First-principles data

Compound; Symmetry; System; Theory; Remark; Result
Cs2AgInCl6 double perovskite; Fm-3m; -; PET-OMAD-S (machine-learned potential); -; lowest optical phonon at the zone centre (negative if imaginary) 37.65 cm⁻¹
Ca3V2O7; Cmc21; -; PBE+U; -; volume 12.1 Å³ per atom
BF4InS; F-43m, No. 216; on the lattice of InBSeF4; GGA-PBE; -; "mean distance to the nearest neighbour 1.886 Å; mean distance from the S site to its 20 nearest neighbours 3.108 Å"
Al2SSe; Pmn21, No. 31; -; SevenNet-0 (machine-learned potential); doubtful: it relaxed to a cell whose proportions differ from the given one's by over 8%; volume 25.0 Å³ per atom